r2SCAN meta-GGA gives chlorosodalite (Al3Na4Si3O12Cl) a ⟨V_Bader⟩(Na) of 9.5 Å3, a ⟨V_Bader⟩(Al) of 3.5 Å3, a ⟨V_Bader⟩(Si) of 2.8 Å3, a ⟨V_Bader⟩(O) of 19.6 Å3 and a ⟨V_Bader⟩(Cl) of 46.4 Å3.
r2SCAN meta-GGA predicts that Mg5In [Cmmm] has a ⟨V_Bader⟩(Mg) of 15.7 Å3 and a ⟨V_Bader⟩(In) of 56.1 Å3.
r2SCAN meta-GGA gives lapieite (NiCuSbS3) a ⟨V_Bader⟩(Cu) of 13.0 Å3, a ⟨V_Bader⟩(Ni) of 12.4 Å3, a ⟨V_Bader⟩(Sb) of 22.6 Å3 and a ⟨V_Bader⟩(S) of 21.5 Å3.
r2SCAN meta-GGA gives MgAl2(PO4)2(OH)2·8H2O [#2] a ⟨V_Bader⟩(Mg) of 4.6 Å3, a ⟨V_Bader⟩(Al) of 3.2 Å3, a ⟨V_Bader⟩(H) of 1.8 Å3, a ⟨V_Bader⟩(P) of 2.8 Å3 and a ⟨V_Bader⟩(O) of 15.6 Å3.
r2SCAN+rVV10 gives gallium(III) telluride [#8] a ⟨V_Bader⟩(Ga) of 18.2 Å3 and a ⟨V_Bader⟩(Te) of 40.0 Å3.
r2SCAN+U+rVV10 gives cesium tetraiodoferrate(III) [#68] a ⟨V_Bader⟩(Cs) of 40.8 Å3, a ⟨V_Bader⟩(Fe) of 14.2 Å3 and a ⟨V_Bader⟩(I) of 54.8 Å3.
r2SCAN meta-GGA predicts that AgCo2Y2 [#65] has a ⟨V_Bader⟩(Y) of 16.4 Å3, a ⟨V_Bader⟩(Co) of 18.9 Å3 and a ⟨V_Bader⟩(Ag) of 29.8 Å3.
r2SCAN+rVV10 gives KCuHgS2 [P2/c] a ⟨V_Bader⟩(K) of 21.1 Å3, a ⟨V_Bader⟩(Cu) of 17.1 Å3, a ⟨V_Bader⟩(Hg) of 22.9 Å3 and a ⟨V_Bader⟩(S) of 30.2 Å3.
r2SCAN meta-GGA predicts that YNbRu2 [P4/mmm] has a ⟨V_Bader⟩(Y) of 14.2 Å3, a ⟨V_Bader⟩(Nb) of 13.3 Å3 and a ⟨V_Bader⟩(Ru) of 21.5 Å3.
r2SCAN meta-GGA gives InAgTi [#63] a ⟨V_Bader⟩(Ti) of 13.4 Å3, a ⟨V_Bader⟩(Ag) of 20.1 Å3 and a ⟨V_Bader⟩(In) of 21.9 Å3.
r2SCAN meta-GGA predicts that AmPaRa2O6 [#225] has a ⟨V_Bader⟩(Ra) of 28.4 Å3, a ⟨V_Bader⟩(Pa) of 15.2 Å3, a ⟨V_Bader⟩(Am) of 17.1 Å3 and a ⟨V_Bader⟩(O) of 15.5 Å3.
r2SCAN meta-GGA predicts that Fe5Rh6Ge [P2/m] has a ⟨V_Bader⟩(Fe) of 10.3 Å3, a ⟨V_Bader⟩(Rh) of 16.2 Å3 and a ⟨V_Bader⟩(Ge) of 12.2 Å3.
r2SCAN meta-GGA predicts that SrPtZnAl [R3m] has a ⟨V_Bader⟩(Sr) of 21.4 Å3, a ⟨V_Bader⟩(Pt) of 36.7 Å3, a ⟨V_Bader⟩(Zn) of 22.0 Å3 and a ⟨V_Bader⟩(Al) of 11.1 Å3.
r2SCAN+rVV10 gives LaPtSb [P63/mmc] a ⟨V_Bader⟩(La) of 21.9 Å3, a ⟨V_Bader⟩(Pt) of 26.8 Å3 and a ⟨V_Bader⟩(Sb) of 26.8 Å3.
r2SCAN meta-GGA predicts that MgPtNbO6 [P42nm] has a ⟨V_Bader⟩(Mg) of 4.6 Å3, a ⟨V_Bader⟩(Pt) of 11.7 Å3, a ⟨V_Bader⟩(Nb) of 9.0 Å3 and a ⟨V_Bader⟩(O) of 12.6 Å3.
r2SCAN meta-GGA gives MgHgZnF6 [P-31c] a ⟨V_Bader⟩(Mg) of 4.4 Å3, a ⟨V_Bader⟩(Hg) of 18.3 Å3, a ⟨V_Bader⟩(Zn) of 8.5 Å3 and a ⟨V_Bader⟩(F) of 14.2 Å3.
r2SCAN meta-GGA predicts that Pd4SiAs [Pnma] has a ⟨V_Bader⟩(Pd) of 15.9 Å3, a ⟨V_Bader⟩(Si) of 10.1 Å3 and a ⟨V_Bader⟩(As) of 15.8 Å3.
r2SCAN meta-GGA gives MgAgZn [Imma] a ⟨V_Bader⟩(Mg) of 7.2 Å3, a ⟨V_Bader⟩(Ag) of 25.7 Å3 and a ⟨V_Bader⟩(Zn) of 19.2 Å3.
r2SCAN meta-GGA predicts that Mg3Au2Ge [P4/mmm] has a ⟨V_Bader⟩(Mg) of 5.9 Å3, a ⟨V_Bader⟩(Au) of 30.1 Å3 and a ⟨V_Bader⟩(Ge) of 29.9 Å3.
r2SCAN+rVV10 gives AlLiRb2Cl6 [#225] a ⟨V_Bader⟩(Rb) of 25.8 Å3, a ⟨V_Bader⟩(Li) of 3.7 Å3, a ⟨V_Bader⟩(Al) of 4.2 Å3 and a ⟨V_Bader⟩(Cl) of 29.1 Å3.
r2SCAN meta-GGA predicts that GaIn5Ag4 [#12] has a ⟨V_Bader⟩(Ag) of 20.7 Å3, a ⟨V_Bader⟩(In) of 23.4 Å3 and a ⟨V_Bader⟩(Ga) of 17.0 Å3.
r2SCAN meta-GGA predicts that Ga2Pd3Ca3 [#63] has a ⟨V_Bader⟩(Ca) of 14.7 Å3, a ⟨V_Bader⟩(Pd) of 29.0 Å3 and a ⟨V_Bader⟩(Ga) of 20.0 Å3.
r2SCAN meta-GGA predicts that PbEu [#123] has a ⟨V_Bader⟩(Eu) of 22.8 Å3 and a ⟨V_Bader⟩(Pb) of 39.7 Å3.
r2SCAN meta-GGA gives Ni12NdB6 [#36] a ⟨V_Bader⟩(Nd) of 18.1 Å3, a ⟨V_Bader⟩(Ni) of 10.5 Å3 and a ⟨V_Bader⟩(B) of 7.8 Å3.
r2SCAN+U gives Ba2Cu2Cm2Ti2O11 [P4/mmm] a ⟨V_Bader⟩(Ba) of 21.7 Å3, a ⟨V_Bader⟩(Cu) of 9.8 Å3, a ⟨V_Bader⟩(Cm) of 16.2 Å3, a ⟨V_Bader⟩(Ti) of 6.6 Å3 and a ⟨V_Bader⟩(O) of 12.1 Å3.
r2SCAN+rVV10 gives Cs6H5Br [#12] a ⟨V_Bader⟩(Cs) of 42.6 Å3, a ⟨V_Bader⟩(H) of 21.5 Å3 and a ⟨V_Bader⟩(Br) of 45.1 Å3.
r2SCAN meta-GGA predicts that RhZr2Ge [#26] has a ⟨V_Bader⟩(Zr) of 14.7 Å3, a ⟨V_Bader⟩(Rh) of 23.2 Å3 and a ⟨V_Bader⟩(Ge) of 22.4 Å3.
r2SCAN meta-GGA gives Na3CrZr2S6 [C2/m] a ⟨V_Bader⟩(Na) of 8.9 Å3, a ⟨V_Bader⟩(Cr) of 11.3 Å3, a ⟨V_Bader⟩(Zr) of 13.0 Å3 and a ⟨V_Bader⟩(S) of 28.8 Å3.
r2SCAN meta-GGA gives UPdAs2 [P4/nmm] a ⟨V_Bader⟩(U) of 19.6 Å3, a ⟨V_Bader⟩(Pd) of 16.6 Å3 and a ⟨V_Bader⟩(As) of 20.6 Å3.
r2SCAN+rVV10 gives LuNaSe2 [#166] a ⟨V_Bader⟩(Na) of 9.4 Å3, a ⟨V_Bader⟩(Lu) of 14.4 Å3 and a ⟨V_Bader⟩(Se) of 36.3 Å3.
r2SCAN+rVV10 predicts that ThSrBr6 [#51] has a ⟨V_Bader⟩(Sr) of 19.0 Å3, a ⟨V_Bader⟩(Th) of 20.6 Å3 and a ⟨V_Bader⟩(Br) of 33.1 Å3.
r2SCAN meta-GGA gives Cr2NiPt9 [P4/mmm] a ⟨V_Bader⟩(Cr) of 9.4 Å3, a ⟨V_Bader⟩(Ni) of 10.0 Å3 and a ⟨V_Bader⟩(Pt) of 16.4 Å3.